Calculated properties

## Sr0.969Cr0.031O (space group Fm-3m), random-alloy phase
r2SCAN results
volume: 17.0 Å³/atom

## Ge2ON2 (space group Cmc2_1), oxygen vacancy defect
DD-RSH-CAM results
transition level above valence band (+2/0): 2.22 eV
transition level below conduction band (+2/0): 3.50 eV
transition level above valence band (0/-1): 5.42 eV
transition level below conduction band (0/-1): 0.30 eV

## bismuth gallium fluoride BiGaF6 (space group R-3), (11-20)-oriented surface, F termination above 2 F, from the bulk band edges
HSE06 results
electron affinity: 3.07 eV

## Li3NbO4 (space group I-43m)
r2SCAN results
energy above hull: 0.0 meV/atom
cohesive energy: 5.44 eV/atom
density: 3.99 g/cm³

## Ba-Mg-Bi compound BaMg2Bi2 (space group I4/mmm), (101)-oriented surface, half a plane of Ba termination above Mg, from the bulk band edges
r2SCAN+rVV10 results
ionization energy: 2.65 eV

## bismuth oxide Bi3O5 (space group P-1), (010)-oriented surface, Bi termination above Bi, O and 2 O, from the bulk band edges
HSE06 results
ionization energy: 4.80 eV

## CaBiO(PO4) (space group P-1), (100) surface, ending in BiO2 over O, from the bulk band edges
HSE06 results
electron affinity: 1.68 eV

## B1 yttrium monoantimonide, neutral antimony vacancy defect, Sb-rich conditions
r2SCAN+rVV10 results
defect formation energy: 3.56 eV

## dysprosium sesquioxide (space group Ia-3), iron at an interstitial site
HSE06 results
remark: 4f levels left out
transition level above valence band (+3/+2): 1.36 eV
transition level below conduction band (+3/+2): 4.13 eV
transition level above valence band (+2/+1): 3.08 eV
transition level below conduction band (+2/+1): 2.40 eV
transition level above valence band (+1/0): 4.97 eV
transition level below conduction band (+1/0): 0.52 eV

## ZnMgPN3 (space group Cmc2_1), random-alloy phase
r2SCAN results
volume: 10.6 Å³/atom

## rock salt calcium monotelluride
r2SCAN+rVV10 results
nearest neighbours (Ca–Te): 3.17 Å

## Hf2(CN2)N2 (space group P-3m1), hydrogen at an interstitial site
r2SCAN with HSE06 band edges results
transition level above valence band (+1/-1): 2.12 eV
transition level below conduction band (+1/-1): 1.42 eV

## scandium carbodiimide (11-20) surface (space group R-3c), CN4 termination above 2 C, from the bulk band edges
HSE06 results
electron affinity: 3.14 eV

## IrSbSe4 (100) surface (space group C2/m), Se termination above Se and IrSb
r2SCAN+rVV10 results
cleavage energy: 20.6 meV/Å²
tensile surface stress averaged over directions: 0.2 N/m

## Co2FeGa (space group Fm-3m), (111) surface, ending in Co over Fe and, on the other side, ending in Ga over Co
r2SCAN results
mean surface energy: 2.68 J/m²
mean tensile surface stress averaged over directions: 1.8 N/m

## monoclinic hafnium(IV) oxide (space group P2_1/c), fluorine-indium pair (F_{O}–In_{Hf})
PBE0 results
transition level above valence band (+1/0): 0.71 eV
transition level above valence band (0/-2): 5.63 eV